Computed values

vdW-DF-cx run on orthorhombic CdP2, at 4 GPa finished: hole effective mass (harmonic mean over directions) = 0.516 m_e